crystal; symmetry; theory; remark; result
MnLi₅; No. 65; HSE06; "not the ground state; doubtful: it relaxed to a cell whose proportions differ from the given one's by over 8%"; net magnetization 0.79 μB per atom
CaAuO2; C2/m; PBEsol; -; calculated band-gap energy 1.27 eV
YScO₃ (yttrium scandate); No. 161; PBEsol; -; formation energy -3.62 eV per atom
Sc₂CuAl; No. 38; PET-OMAD-S (machine-learned potential); -; mean atomic volume 18.5 Å³ per atom
Pt₃ZnGa₂; No. 123; MACE-MPA-0 (machine-learned potential); -; wavenumber of the lowest-lying optical phonon at the Brillouin zone centre (negative if imaginary) 45.55 1/cm
SrPbAs; Cmcm; r2SCAN; doubtful: it includes the strain energy of another functional's geometry; formation energy -0.67 eV per atom
YPt₃P; No. 107; MACE-MPA-0 (machine-learned potential); -; wavenumber of the lowest-lying optical phonon at the Brillouin zone centre (negative if imaginary) 79.50 1/cm
Cu₂HgSiSSe₃; No. 8; PBEsol; -; mean atomic volume 21.2 Å³ per atom
InGa₅As₅Sb; No. 156; GFN1-xTB (tight binding); -; incompressibility 58 GPa
MgZr2N; R3m; HSE06; doubtful: it includes the strain energy of another functional's geometry; formation energy -0.94 eV per atom
K₂TiRuF₆; No. 225; r²SCAN+D3(BJ)-ATM; doubtful; formation energy -2.62 eV per atom
BaSr2NiO4; C2/c; SOGGA; -; "highest spin magnetic moment among all atomic sites 1.248 Bohr magnetons; mixing enthalpy with respect to R3̄c Ba₃NiO₄ and R3̄c Sr₃NiO₄ 14.98 meV/atom"
Ni5GeSi; P4/mmm; AM05; -; mean atomic volume 11.4 Å³ per atom
ordered In₀.₄Ga₀.₄Al₀.₂As; No. 44; PET-OMAD-S+D3(BJ) (machine-learned potential); -; elastic Debye temperature θ_D 276.2 K
ordered Sn₀.₇₅Ge₀.₂₅S₂; No. 1; r2SCAN; -; mean bond length at the Ge site for 4-fold coordination 2.225 Å
MgAg₂SiS₄; No. 111; mBEEF; -; calculated direct band gap 2.345 eV